First-principles data

We ran DFT (r2SCAN) on Sn at the Nb position (SnNb) in trigonal lithium niobate and found that its unpaired electrons (charge +3) is 0.0, its unpaired electrons (charge 0) is 1 and its unpaired electrons (charge -1) is 0.0.
When SiMe2(NMe2)2 adsorbed on hydroxylated monoclinic HfO2(-111), with 2.3 terminal OH and 2.3 bridging OH per nm² (0.76 intact molecules per nm²) is calculated with r2SCAN+rVV10, the deformation energy of the surface is 0.33 eV, the deformation energy of the adsorbate is 0.52 eV, the interaction energy of the deformed adsorbate and surface is -2.25 eV and the nonlocal dispersion term of the adsorption energy is -0.73 eV.
When the surface reaction NH3_ads → NH2_ads + H_ads on Mo(321) with 9.0 × 10¹⁴ cm⁻² of preadsorbed C (cell cross-section 1.11 nm^2) is calculated with r2SCAN+rVV10//rev-vdW-DF2 (remark: the same calculation in rev-vdW-DF2 missed its lab check on clean surfaces' barriers; the surface itself rearranges; the search may have missed a lower arrangement of the layer; may include a further rebuilding of the surface; any barrier to entering the layer is left out), the energy of the transition state relative to the gas-phase reactant is -0.45 eV.
When the bromine–zirconium neutral-atom pair in isolation (lowest-lying state found, unrestricted orbitals) is calculated with scalar-relativistic LDA (remark: unlike r2SCAN's), the net number of unpaired spins (0.45 Å apart) is 1 and the net number of unpaired spins (1.4 Å apart) is 1.
When antisite mixing between the sublattices of platinum silicide in #62 (degree of long-range order η = 0.76, 1 for perfect order, 0 for a random alloy) is calculated with DFT (PBEsol) (remark: the perfect host distorts too; the lattice partly rebuilt itself on relaxing; a cell changed shape, which a film might not allow), the density of states at the Fermi level is 0.27 states/(eV atom) and the energy above the perfect crystal is 0.165 eV/atom.
When the gas-phase reaction Sn(NMe2)4 → SnH(NMe2)3 + MeN=CH2 is calculated with PBE0-D3(BJ) (remark: not checked against measurements), the activation enthalpy at 298 K (one step) is 222.5 kJ/mol and the activation entropy at 298 K and 1 bar (one step) is 7 J/(mol K).
When an O atom (neighbours Ga at 1.92 Å (which has 6 O), In at 2.05 Å (5 O), Zn at 2.10 Å (5 O), In at 2.34 Å (5 O); 3.54 Å from the defect) at an O vacancy (charge +1; the missing O was bonded to 3 In and 1 Ga; nearest metals In at 2.1 Å, In at 2.3 Å, Ga at 2.7 Å, In at 2.8 Å and In at 3.6 Å) in amorphous InGaZnO4 (cooled at 270 K/ps) is calculated with LAK on r2SCAN geometries (remark: a learned potential made the glass; it may ionize in a larger cell; this form is never the stable one in HSE06), the net s spin on the atom (in its PAW sphere) is 0.005 electrons and the net p spin on the atom (in its PAW sphere) is 0.042 electrons.
We ran r2SCAN + Boltzmann transport with a constant mean free path on ScPtIn in #189 (r2SCAN lattice parameters and atomic positions) (remark: not checked against measurements) and found that its transverse orbital magnetoresistance Δρ/ρ (averaged over three axes, with field times mean free path at 100 T nm) is 1.1 %, its transverse orbital magnetoresistance Δρ/ρ (averaged over three axes, with field times mean free path at 1000 T nm) is 24 %, its longitudinal orbital magnetoresistance Δρ/ρ (averaged over three axes, with field times mean free path at 100 T nm) is 0.49 % and its longitudinal orbital magnetoresistance Δρ/ρ (averaged over three axes, with field times mean free path at 1000 T nm) is 9.0 %.
When a heterostructure of monolayer WS2 on polar monolayer CuBiP2S6 (2×2/1×1 interface, polar sheet strained to commensurability, its P toward WS2, Cu-side contact) is calculated with r2SCAN+rVV10 (remark: not checked against measurements), the valence band maximum relative to the vacuum above (at Γ in the supercell's folded zone) is -5.850 eV, the share of the valence band maximum on layer 1 from the bottom is 9 %, the share of the valence band maximum on layer 2 from the bottom is 91 %, the conduction band minimum relative to the vacuum above (at K in the supercell's folded zone) is -3.988 eV, the share of the conduction band minimum on layer 1 from the bottom is 0.00 % and the share of the conduction band minimum on layer 2 from the bottom is 100 %.
We ran HISS on Hg at the Si position (HgSi) in alpha-quartz silica (spin-polarized, total moment 1 μB at charge state -1 and 0 μB at charge state -2, not the lowest-energy structure but a metastable one at charge state -2) (remark: such values missed their lab check) and found that its relaxation energy (charge -1, from the geometry of charge -2) is 0.96 eV, its Huang Rhys factor (charge -1, from the geometry of charge -2) is 28, its effective phonon energy (charge -1, along the -1/-2 configuration coordinate) is 24 meV, its relaxation energy (charge -2, from the geometry of charge -1) is 1.01 eV, its Huang Rhys factor (charge -2, from the geometry of charge -1) is 30 and its effective phonon energy (charge -2, along the -1/-2 configuration coordinate) is 25 meV.
We ran transition-state theory on r2SCAN+rVV10 on one NO molecule in SiOCN (amorphous, 11 at% H, model formula Si40O40N18C10H14) (remark: not checked against measurements; the glass is a bond-switching model; the search can miss sites where the gas takes an electron or reacts; may hold only below about 10^5 Pa; uncertain by an order of magnitude or more; a real film may be far more permeable; in some cells the top is approximate, as no saddle converged, or the gas only turns or shifts at the saddle) and found that its log10 of the permeability in mol/(m s Pa) (dilute gas, 25 °C, median over 5 cells) is -22.6.
We ran PBEsol + harmonic transition-state theory on rescaled r2SCAN geometries and vibrations on S_i migration in rhodium in #225 (H2S and H2 partial pressures of 1 bar each, dilute-solution approximation, compound formation neglected) (remark: not checked against measurements; the small cell strains the saddle, raising its energy) and found that its log10 of the permeability in atoms/(m s) (100 °C) is -36.2, its log10 of the permeability in atoms/(m s) (400 °C) is -11.3 and its log10 of the permeability in atoms/(m s) (800 °C) is 0.4.
When bis(tert-butylimido)bis(dimethylamido)molybdenum adsorbed on a full inhibitor layer of butanal (bound by butanal → C4H7O* + ½ H2; 5.6 per nm²) on clean TiN(100) (simulation cell cross-section 1.78 nm²) is calculated with optB88-vdW//r2SCAN+rVV10 (remark: not checked against measurements; its electronic state is in doubt), the molecular adsorption energy (negative if bound) is -1.01 eV.
When one Sr atom on free-standing monolayer 1H-WS2 with one S vacancy in the upper face (where it lands from above) is calculated with r2SCAN+rVV10 (remark: this method missed its lab check), the height above the sheet's mid-plane is 2.74 Å.
We ran DFT (r2SCAN) on an O atom (bonded to 3 In and 1 Zn; 3.23 Å from the defect) at an O vacancy (charge +2; the missing O was bonded to 3 In and 1 Zn; nearest metals Zn at 2.1 Å, In at 2.5 Å, In at 2.8 Å, In at 2.9 Å and Zn at 3.2 Å) in amorphous In-Ga-Zn oxide (In:Ga:Zn = 5:1:3) (remark: not checked against measurements; a learned potential made the glass; includes a lasting rearrangement of the glass; without the cell's charged background, about 0.2 eV higher per unit of positive charge; with the core hole its sign may differ) and found that its initial-state O 1s binding-energy shift (relative to its element's mean in the defect-free film) is 0.15 eV and its initial-state O 1s binding-energy shift (relative to the same atom without the defect) is -0.07 eV.
We ran transition-state theory on optB88-vdW//r2SCAN+rVV10 (no better than guessing on published processes) on the initial uptake of bis(ethylcyclopentadienyl)ruthenium after the inhibitor aniline (100 Pa; a layer with a one-molecule gap in each cell wherever it stays) on bare Ru(0001) versus hydroxylated monoclinic ZrO2(-111), with 4.5 bridging OH per nm² (precursor at 10 Pa) (remark: r2SCAN+rVV10 missed its lab check on sticking probabilities; first steps on ideal surfaces, not a film's selectivity; the limits are for a further step that takes 1 s or no time; this approach missed its lab check on selectivity; uptake on Ru(0001) may be too high) and found that its lower limit of log10 of the uptake rate on Ru(0001) over that on ZrO2 (150 °C) is 0.0 and its upper limit of log10 of the uptake rate on Ru(0001) over that on ZrO2 (150 °C) is 16.1.
We ran ωB97M-V//ωB97X-D3(BJ) on the gas-phase dissociative electron attachment e⁻ + Sc(OMe)2 → Sc(OMe) + OCH3⁻ (remark: not checked against measurements) and found that its thermochemical threshold energy at 0 K is 3.02 eV.
When an isolated pair of neutral Sc and Rb atoms (lowest electronic state found, relative to the separate atoms) is calculated with scalar-relativistic CCSD(T) (remark: not checked against measurements), the interaction energy (1.5 Å apart) is 23.32 eV, the interaction energy (1.6 Å apart) is 16.67 eV, the interaction energy (1.8 Å apart) is 8.641 eV, the interaction energy (2 Å apart) is 4.560 eV, the interaction energy (2.2 Å apart) is 2.556 eV and the interaction energy (2.4 Å apart) is 1.550 eV.
We ran DD-PBE0 on HSE06 geometries on substitutional Mo (MoSi) in silicon (charge -1, spin 1/2, about D2d symmetry, nucleus: Mo with 4 Si at 2.41 Å, part of the defect and with the most spin) and found that its net spin on the atom (in its Voronoi cell) is 0.938 electrons.
When wurtzite Al0.75Sc0.25N with B on 2.08% of the cation sites (stress-free, one quasi-random Al35Sc12BN48 cell, lowest unconstrained path found for polarization reversal in 48 formula units) is calculated with DFT (LDA) (remark: not checked against measurements), the switching barrier is 65.7 meV per formula unit.
When the gas-phase reaction InH(NMe2)2 → InH(NMe2) + NMe2 is calculated with CCSD(T)//PBE0-D3(BJ) (remark: not checked against measurements), the bond dissociation enthalpy at 298 K is 250.8 kJ/mol.
We ran hybrid DFT (HSE06) on an O vacancy near the interface of amorphous Al2O3 on amorphous SiO2 (2.6 Å into the amorphous Al2O3 from interface 1, total charge +1, reaction: H in the O vacancy → the vacancy + H on a nearby anion) (remark: one path at one site in one model; not checked against measurements) and found that its forward barrier is 3.54 eV.
When an O atom (bonded to 1 In and 2 Zn; to 2 In and 2 Zn without the defect; 2.02 Å from the defect) at interstitial H (charge -1; as a hydroxyl; nearest metals Zn at 2.4 Å, Ga at 2.5 Å, Zn at 3.0 Å, In at 3.2 Å and Ga at 3.3 Å) in a-In–Ga–Zn–O with cation ratio In:Ga:Zn = 4:2:3 is calculated with HSE06 on r2SCAN geometries (remark: such values missed their lab check; a learned potential made the glass; it may ionize in a larger cell; metals trap two of the electrons, and in HSE06 such forms are almost never as stable as charge +1; includes a lasting rearrangement of the glass; the sign means little, as η is near 1), the quadrupole coupling C_Q of ¹⁷O is 3.13 MHz.
When the reaction Ni(CH3)Cl* → NiCl* + CH3* on Al/Ni-terminated NiAl(110) is calculated with harmonic transition-state theory on r2SCAN+rVV10//rev-vdW-DF2 (remark: the same calculation in rev-vdW-DF2 missed its lab check on barriers), the log10 of the forward rate constant in s⁻¹ (200 °C) is 6.2, the log10 of the forward rate constant in s⁻¹ (300 °C) is 7.3, the log10 of the forward rate constant in s⁻¹ (400 °C) is 8.0 and the log10 of the backward rate constant in s⁻¹ (300 °C, per site at unit coverages) is 10.7.
When Cr on Ni's site in NiSi2 in Fm-3m is calculated with RPBE (remark: not checked against measurements), the relaxation volume is -2.7 Å³, the slope of the formation energy with tensile biaxial strain in the (001) plane is 14 meV/% and the slope of the formation energy with tensile strain under uniaxial stress along [100] is 4 meV/%.
We ran PBE0-D3(BJ) on the gas-phase reaction Y(OiPr)3 → Y(OiPr)2 + OiPr and found that its Y-O distance to the leaving ligand in the reactant is 2.026 Å, its total Wiberg-Mayer bond order to the leaving ligand is 0.89, its relaxed force constant of the bond that breaks is 291 N/m, its Bader charge on the leaving ligand in the reactant is -0.75 e and its electronic dissociation energy to unrelaxed fragments is 459 kJ/mol.
We ran RPBE//rev-vdW-DF2 on the reaction Mo((CH3)3CN)(N(CH3)2)* → Mo(N(CH3)2)* + (CH3)3CN* on Si-terminated Mo5Si3(110) (remark: a ligand is bound by another atom than usual; no saddle was found on the path; the top lies below the separated reactants or products) and found that its energy of the proposed path's top above the adsorbed reactant is -0.16 eV.
We ran HSE06 on r2SCAN geometries on an O atom (bonded to 2 In, 1 Ga and 1 Zn; to 1 In, 1 Ga and 2 Zn without the defect; 2.23 Å from the defect) at an O vacancy holding one H (charge -1; as H on metal; the missing O was bonded to 1 In, 1 Ga and 2 Zn; nearest metals Ga at 1.5 Å, In at 1.9 Å, Zn at 2.2 Å, In at 3.0 Å and In at 3.6 Å) in a-In–Ga–Zn–O with cation ratio In:Ga:Zn = 2:1:2 (remark: such values missed their lab check; a learned potential made the glass; metals trap two of the electrons, and in HSE06 such forms are almost never as stable as charge +1) and found that its quadrupole coupling C_Q of ¹⁷O is 2.58 MHz.
When the O atom (of those within 4 Å) whose 1s level changes most at interstitial H (charge -1) in amorphous Ga2O3 (a-Ga2O3) is calculated with r2SCAN ΔSCF (remark: not checked against measurements; a learned potential made the glass; some sites aren't minima in HSE06; some sites include a lasting rearrangement of the glass; most sites probably have a lower form), the scatter (1σ) of the core-level O 1s binding-energy shift (over 16 sites) is 0.55 eV.
We ran DFT (r2SCAN) on interstitial O at the asymmetric 86° grain boundary (8 -9 1 5)/(4 -3 -1 -15) in hcp Ru (site ranked 11 of 143 from the most stable by a learned potential, 0.97 solute atoms per nm²) (remark: not checked against measurements) and found that its segregation energy from its most stable site in bulk Ru (negative if bound) is -1.83 eV.
When a TiN(001)/a-SiO2/TiN(001) MIM stack with an additional O areal density of 1.7 nm⁻² (IF2) is calculated with DFT (r2SCAN) (remark: one small model of the interface), the areal density of N-Si bonds from electrode to oxide is 0.9 per nm², the mean length of N-Si bonds from electrode to oxide is 1.74 Å, the areal density of Ti-O bonds from electrode to oxide is 6.9 per nm² and the mean length of Ti-O bonds from electrode to oxide is 2.01 Å.
When acetic acid adsorbed on hydroxylated bixbyite Y2O3(111), with 3.1 bridging OH per nm² (coverage 0.52 per nm², reacted: split into C2H3O2 (on Y) and H (on O), 1 O-H bond opened) is calculated with r2SCAN+rVV10 (remark: not checked against measurements; other products may be lower), the reactive adsorption energy from the gas (negative if exothermic) is -2.75 eV.